DFT results

At the HSE12 level, a neutral interstitial nitrogen atom (N(i)) in Sb2Ti6V (No. 189) (27-atom supercell) shows a density of states within about 0.4 eV of the Fermi energy of 0.502 states/eV per atom.

According to DFT (r2SCAN), a neutral W-on-Ge antisite in WRuGe2 (Fm-3m) (32-atom cell) has a density of states within about 0.4 eV of the Fermi energy of 0.900 states/eV per atom.

According to DFT-PBEsol, Bi2HfPd9 (No. 123) has a density of states within about 0.4 eV of the Fermi energy of 0.470 states/eV per atom.

At the DFT-PBEsol level, bismuth on the hafnium site (BiHf) in ordered Hf0.2Ti0.8N (No. 139) (1/5 substitution) shows a density of states within about 0.4 eV of the Fermi energy of 0.417 states/eV per atom.

At the DFT-PBEsol level, a neutral platinum vacancy (VPt) in Al2LaPtRh (No. 129) (30-atom supercell) shows a density of states within about 0.4 eV of the Fermi energy of 0.599 states/eV per atom.

At the optPBE-vdW level, Bi6CaLa (No. 123) (remark: doubtful) shows a density of states within about 0.4 eV of the Fermi energy of 0.615 states/eV per atom.

At the r²SCAN+SOC level, V substituting for Ti (next to 5 C and 1 N) in TiHfCN (P4mm) (1 in 12) shows a density of states within about 0.4 eV of the Fermi energy of 0.292 states/eV per atom.

At the r²SCAN+SOC level, Ca3N8Nb3Ta (No. 166) shows a density of states within about 0.4 eV of the Fermi energy of 0.245 states/eV per atom.

At the DFT (LDA) level, Br substituting for Se in Ti5Se4 (I4/m) (1 in 12) shows a density of states within about 0.4 eV of the Fermi energy of 0.756 states/eV per atom.

According to DFT (LDA), Ag substituting for Ir in MnIrPt2 (P4/mmm) (1 in 8) has a density of states within about 0.4 eV of the Fermi energy of 0.903 states/eV per atom, a spin polarisation near the Fermi level of -0.28 %, a total spin magnetic moment of the cell of 0.303 Bohr magnetons and a maximum atom-resolved spin moment of 3.461 Bohr magnetons.

According to vdW-DF3-opt1, a neutral nickel vacancy (VNi) in NiPd2Sc3 (No. 123) (24-atom supercell) has a density of states within about 0.4 eV of the Fermi energy of 0.755 states/eV per atom.

At the DFT (LDA) level, lithium on the gallium site (LiGa) in CuGaIrPd (No. 216) (1/8 substitution) shows a density of states within about 0.4 eV of the Fermi energy of 0.569 states/eV per atom.